crystal & symmetry & system & functional & remark & result \\
\hline
MgCu2Zn4 & R-3m & (10-11) surface, 10.8 Å film & r2SCAN & doubtful: the cells may differ in a second way, such as a distortion that only some of them made, so their differences needn't come from the stated change & density of states within about 0.2 eV of the Fermi energy 0.288 states/eV per atom \\
ScPtAl & Pnma & - & rSCAN & - & density of states within about 0.4 eV of the Fermi energy 0.483 states/eV per atom \\